DFT results

When As2Sb2S3Te3 (space group No. 166) is calculated with r2SCAN+D3(BJ), the D_calc is 5.667 g/cm3, the mean NN distance is 2.790 Å, the cell parameter a is 3.950 Å, the c-axis lattice parameter is 56.76 Å and the mean As-site bond distance (CN = 6) is 2.666 Å.
When Mg3Hf2ZrIr3Al3 (space group No. 44) is calculated with hybrid DFT (HSE06), the D_calc is 10.01 g/cm3, the mean NN distance is 2.758 Å, the cell parameter a is 4.518 Å, the unit cell dimension b is 13.55 Å, the c-axis lattice parameter is 6.390 Å and the average bond length from Zr to its 8 closest atoms is 2.769 Å.
We ran DFT (r2SCAN) on LaTiN2 (space group R-3m) and found that its D_calc is 6.875 g/cm3, its mean NN distance is 2.268 Å, its cell parameter a is 3.228 Å, its c-axis lattice parameter is 17.25 Å and its mean La-site bond distance (CN = 6) is 2.567 Å.
We ran hybrid DFT (HSE06) on LuScAs2O8 (space group No. 82) and found that its D_calc is 6.392 g/cm3, its mean NN distance is 1.784 Å, its cell parameter a is 4.870 Å, its c-axis lattice parameter is 10.90 Å, its average bond length from Lu to its 8 closest atoms is 2.309 Å and its average bond length from Sc to its 8 closest atoms is 2.258 Å.
When HfW3Se7Te (space group No. 156) is calculated with r2SCAN+D3(BJ), the D_calc is 8.828 g/cm3, the mean NN distance is 2.581 Å, the cell parameter a is 3.415 Å, the c-axis lattice parameter is 26.27 Å and the mean Hf-site bond distance (CN = 6) is 2.621 Å.
When InAlSb2 (space group No. 160) is calculated with DFT (r2SCAN), the D_calc is 4.957 g/cm3, the mean NN distance is 2.715 Å, the cell parameter a is 4.501 Å, the c-axis lattice parameter is 22.07 Å and the minimum In–neighbor distance d_min is 2.795 Å.
When BaLaZn2In2 (space group No. 164) is calculated with DFT (r2SCAN), the D_calc is 6.136 g/cm3, the mean NN distance is 3.038 Å, the cell parameter a is 4.871 Å, the c-axis lattice parameter is 8.384 Å, the average bond length from Zn to its 7 closest atoms is 3.058 Å and the average bond length from In to its 7 closest atoms is 3.091 Å.
When Mg4S2SeTe (space group Cm) is calculated with DFT (PBEsol), the D_calc is 3.781 g/cm3, the mean NN distance is 2.635 Å, the cell parameter a is 12.73 Å, the unit cell dimension b is 3.845 Å, the c-axis lattice parameter is 6.709 Å and the β (conventional cell) is 100.2 °.
We ran DFT (r2SCAN) on TiSnS3Se (space group No. 12) and found that its D_calc is 4.166 g/cm3, its mean NN distance is 2.495 Å, its cell parameter a is 12.67 Å, its unit cell dimension b is 7.093 Å, its c-axis lattice parameter is 7.373 Å and its β (conventional cell) is 124.7 °.
We ran hybrid DFT (HSE06) on LiClF (space group No. 139) and found that its D_calc is 2.213 g/cm3, its mean NN distance is 1.896 Å, its cell parameter a is 3.140 Å, its c-axis lattice parameter is 18.69 Å and its mean Li-site bond distance (CN = 5) is 2.149 Å.
When SnPbSi2O8 (space group No. 10) is calculated with DFT (r2SCAN), the D_calc is 6.873 g/cm3, the mean NN distance is 1.841 Å, the cell parameter a is 4.536 Å, the unit cell dimension b is 2.980 Å, the c-axis lattice parameter is 9.119 Å and the β (conventional cell) is 91.52 °.
We ran DFT (r2SCAN) on In2GaAsP2 (space group No. 44) and found that its D_calc is 4.894 g/cm3, its mean NN distance is 2.445 Å, its cell parameter a is 4.115 Å, its unit cell dimension b is 12.31 Å, its c-axis lattice parameter is 5.841 Å and its mean P-site bond distance (CN = 4) is 2.506 Å.
When Ba3SrH6Br2 (space group No. 8) is calculated with DFT (r2SCAN), the D_calc is 4.398 g/cm3, the mean NN distance is 2.696 Å, the cell parameter a is 16.89 Å, the unit cell dimension b is 4.387 Å, the c-axis lattice parameter is 7.590 Å and the β (conventional cell) is 116.7 °.
We ran DFT (r2SCAN) on Ga2B2P3Sb (space group No. 160) and found that its D_calc is 4.443 g/cm3, its mean NN distance is 2.119 Å, its cell parameter a is 3.664 Å, its c-axis lattice parameter is 36.23 Å and its mean radius of the first coordination shell around the gallium site is 2.299 Å.
When Zr2PdIn (space group No. 123) is calculated with DFT (r2SCAN), the D_calc is 8.355 g/cm3, the mean NN distance is 2.956 Å, the cell parameter a is 3.116 Å, the c-axis lattice parameter is 8.265 Å and the mean In-site bond distance (CN = 12) is 3.134 Å.
When SrPdCu4 (space group No. 216) is calculated with DFT (r2SCAN), the D_calc is 8.065 g/cm3, the mean NN distance is 2.662 Å, the cell parameter a is 7.173 Å and the mean Cu-site bond distance (CN = 6) is 2.536 Å.
When MgSiSb2 (space group No. 122) is calculated with DFT (r2SCAN), the D_calc is 4.056 g/cm3, the mean NN distance is 2.651 Å, the cell parameter a is 6.390 Å, the c-axis lattice parameter is 11.87 Å and the mean Sb-site bond distance (CN = 2) is 2.595 Å.
When Sc3In2YN6 (space group P2/m) is calculated with DFT (r2SCAN), the D_calc is 5.971 g/cm3, the mean NN distance is 2.292 Å, the cell parameter a is 5.697 Å, the unit cell dimension b is 3.281 Å, the c-axis lattice parameter is 7.998 Å and the β (conventional cell) is 90.68 °.
We ran DFT (r2SCAN) on NbTiGe2 (space group No. 10) and found that its D_calc is 7.237 g/cm3, its mean NN distance is 2.615 Å, its cell parameter a is 3.011 Å, its unit cell dimension b is 3.768 Å, its c-axis lattice parameter is 5.977 Å and its β (conventional cell) is 104.5 °.
When Sr2Cd3O5 (space group No. 65) is calculated with DFT (r2SCAN), the D_calc is 6.183 g/cm3, the mean NN distance is 2.268 Å, the cell parameter a is 4.406 Å, the unit cell dimension b is 21.38 Å, the c-axis lattice parameter is 3.379 Å and the mean Cd-site bond distance (CN = 4) is 2.188 Å.
We ran DFT (r2SCAN) on PtIr2 (space group P-3m1) and found that its D_calc is 22.02 g/cm3, its mean NN distance is 2.691 Å, its cell parameter a is 2.742 Å, its c-axis lattice parameter is 6.710 Å and its mean Ir-site bond distance (CN = 12) is 2.732 Å.
When CoCrN2 (space group P63mc) is calculated with DFT (r2SCAN), the D_calc is 6.875 g/cm3, the mean NN distance is 1.884 Å, the cell parameter a is 2.672 Å, the c-axis lattice parameter is 10.86 Å and the mean Cr-site bond distance (CN = 6) is 1.954 Å.
We ran DFT (r2SCAN) on CuAg (space group No. 187) and found that its D_calc is 9.735 g/cm3, its mean NN distance is 2.714 Å, its cell parameter a is 2.777 Å, its c-axis lattice parameter is 4.379 Å and its mean Cu-site bond distance (CN = 12) is 2.745 Å. In experiments on CuAg (amorphous), the density is 9.75 g/cm³ (metallic glass).
When MoAg2Cu (space group I4/mmm) is calculated with DFT (PBEsol), the D_calc is 10.35 g/cm3, the mean NN distance is 2.756 Å, the cell parameter a is 3.968 Å, the c-axis lattice parameter is 7.649 Å and the mean Ag-site bond distance (CN = 12) is 2.772 Å.